| Compound | Space group | Theory | Remark | Mixing energy relative to Pt and Ir in the Fm-3m structure [meV per atom] |
|---|---|---|---|---|
| Ir<sub>3</sub>Pt intermetallic | Pm-3m, no. 221 | LDA | doubtful: it includes the strain energy of another functional's geometry | 95.27 |